Calculated properties

| compound | space group | system | theory | remark | result |
|---|---|---|---|---|---|
| monoclinic MgV₂Cl₆ | C2/m, #12 | - | r2SCAN+D3(BJ) | not the ground state | mean layer spacing 5.756 Å |
| CuI | P-3m1 | S substituting for I, 1 in 18 | LDA | doubtful: the moment doesn't fit the electron count, so bands are partly filled on this k-mesh | cell spin magnetic moment 0.813 μ_B; maximum local spin moment 0.148 μ_B |
| orthorhombic ScPoBr | Pmmn, #59 | sheet, 1-layer-thick film | HSE06+D3 | - | cleavage energy 0.18 J m⁻² |
| tetragonal ZrTi₂Ru₃(110) slab | P4/mmm, #123 | 6.6 Å slab | GAM | - | WF 4.24 eV |
| Cd2Sn2Bi3Sb | C2 | - | r2SCAN | - | average bond length from Bi to its 4 closest atoms 2.920 Å; average bond length from Sb to its 4 closest atoms 2.834 Å |
| MgFe₆Ge₄ | - | (0001) film, approximately 13 Å thick, indexed in the ordered unit cell, with Sn on the outermost Ge sites | PBEsol | - | density of states within about 0.2 eV of the Fermi energy 0.839 states/eV per atom; spin polarization P close to the Fermi level -52.75 %; maximum local spin moment 1.938 μ_B |
| monoclinic Ba₂CuO₃ | C2/m, #12 | - | r2SCAN | - | a-axis length 5.601 Å; lattice constant b 13.07 Å; c-axis lattice parameter 3.797 Å; density 6.277 g cm⁻³; mean nearest-neighbour (NN) spacing 2.200 Å; average bond length from Ba to its 7 closest atoms 2.755 Å |
| orthorhombic NaO(010) slab | Immm, #71 | 12.1 Å slab | HSE06 | - | calculated electronic band gap 2.93 eV |
| tetragonal Rb₂CrF₅ | P4/mmm, #123 | neutral Cr vacancy (V_Cr), supercell of 32 atoms | HSE06 | doubtful | calculated widest DOS gap near the Fermi level E_F 1.218 eV |
| tetragonal ZrIn₂Al(100) slab | I4/mmm, #139 | 10.3 Å slab | r2SCAN | - | E_surf 1.38 J m⁻² |
| tetragonal Pd₄Si(101) slab | P4/nbm, #125 | 9.1 Å slab | PET-OMAD-S (machine-learned potential) | - | E_surf 1.68 J m⁻² |
| orthorhombic MgPbGeSnSe₄ | Imma, #74 | - | r2SCAN | - | average bond length from Ge to its 6 closest atoms 2.935 Å |
| rhombohedral B₅PAs₃Sb | R3m, #160 | - | PET-OMat-S (machine-learned potential) | - | volume per atom 14.4 Å³/atom |
| tetragonal Sr₄RuFe₃O₁₂ | P4/mmm, #123 | neutral Fe vacancy (V_Fe) (site 1 of 3), supercell of 40 atoms | optPBE-vdW | doubtful: the cells may be in different spin or electronic states, so their differences needn't come from the stated change | density of states within about 0.4 eV of the Fermi energy 0.368 states/eV per atom; spin polarization P close to the Fermi level 28.68 %; cell spin magnetic moment 21.25 μ_B |
| BeZn2Te3 | - | (100) film, about 8 Å thick ({110} on the underlying cubic axes) | TASK | - | ionization potential 5.47 eV |
| hexagonal W₂N₃ | - | sheet, 3 layers thick | LDA | - | WF 7.36 eV |
| YCu3O4 | Pm-3n | - | HISS | - | density of states within about 0.4 eV of the Fermi energy 0.301 states/eV per atom |
| monoclinic Ca₄PBr₅(010) slab | C2/m, #12 | 4.2 Å slab | HSE06 | - | ionization potential 5.11 eV |
| monoclinic BeZn₅S₃Se₃ | Cm, #8 | neutral S vacancy (V_S) (site 2 of 3), 36-atom cell, μ_i = μ_i(pure element) | r2SCAN+rVV10 | doubtful: it includes the strain energy of another functional's geometry | defect formation energy 4.22 eV |
| cubic YPdZn₄ | F-43m, #216 | Ta dopant on an Y site (Ta_Y), 1 out of 4 | vdW-DF-cx | doubtful: it includes the strain energy of another functional's geometry | substitution energy 2.15 eV |
| K3Na3AsP2H3 | R3 | - | PBEsol | - | density 1.973 g cm⁻³; mean nearest-neighbour (NN) spacing 2.198 Å; a-axis length 8.651 Å; c-axis lattice parameter 12.71 Å; average P nearest-neighbor distance 1.460 Å; average As nearest-neighbor distance 1.567 Å |
| SrLaGe4 | I-4m2 | (100) surface, 11.2 Å film | PBEsol | - | WF 3.34 eV |
| trigonal K₂SiH₆(11-20) slab | - | 5.3 Å slab | r2SCAN+D4 | doubtful: it includes the strain energy of another functional's geometry | E_surf 0.46 J m⁻² |
| tetragonal CaPtZnAl₂ | I4mm, #107 | neutral Pt vacancy (V_Pt), 25-atom cell, μ_i = μ_i(pure element) | r2SCAN | - | defect formation energy 3.00 eV |